Computed values

According to DFT-PBEsol, a neutral selenium-site vacancy (4-fold site) in ZnSnSe2 (Pmmn) (32-atom host supercell) has a theoretical gap between filled and empty levels of 0.000 eV. At the rVV10 level, an ultrathin sheet of VMg2I6 (C2/m) (layer number N = 1) shows a cleavage energy of 0.3 J/m2. At the HSEsol level, a neutral niobium-site vacancy (site 3 of 3) in Nb2TaC3 (C2/m) (36-atom host supercell) shows a density of states within about 0.4 eV of the Fermi level of 0.233 states/eV per atom. At the SCAN level, La2P2SeS (Pnma) (remark: doubtful: it includes the strain energy of another functional's geometry) shows an energy of mixing from LaPS and LaPSe in the Pnma structure of 17.84 meV/atom. At the DFT-HSE06 level, a neutral thallium-site vacancy (site 1 of 2) in Tl2O (thallium(I) oxide) (R-3m) (24-atom host supercell) shows a theoretical widest gap near the Fermi level of 0.264 eV, a theoretical gap between filled and empty levels of 0.210 eV, a net spin moment of the cell of 1 μB and a largest spin moment on one atom of 0.197 μB. According to DFT-PBEsol, the (110) face of IrTi3 (Fm-3m) (d_slab = 11.0 Å) has a work function of 4.3 eV. According to DFT (LDA), a (10-10) film of La6GaSn2 (about 7 Å thick (on the ordered crystal's own axes), with Sc for the outermost La) has a work function of 3.5 eV. At the DFT-r2SCAN level, the (110) face of W8V (I4/mmm) (d_slab = 13.3 Å) (remark: doubtful) shows a density of states within about 0.2 eV of the Fermi level of 0.579 states/eV per atom. At the PBEsol+DMFT level, a (100) film of Hf2IrCo2 (about 10 Å thick (on the ordered crystal's own axes), with Ni for the outermost Co) shows a theoretical band gap of 0.0 eV. At the DFT-HSE06 level, Pb2SrTe3 (P-3m1) shows a theoretical smallest direct gap of 1.714 eV. At the HSE03 level, substitutional germanium on the ruthenium site in Al3Ru2 (I4/mmm) (on 1 of 10 sublattice sites) shows a density of states within about 0.4 eV of the Fermi level of 0.253 states/eV per atom. According to DFT-HSE06, Co substituting for Al in RuAl2 (I4/mmm) (1 in 32) (remark: doubtful: the moment doesn't fit the electron count, so bands are partly filled on this k-mesh) has a theoretical gap between filled and empty levels of 0.000 eV, a net spin moment of the cell of 1.5 μB and a largest spin moment on one atom of 1.750 μB.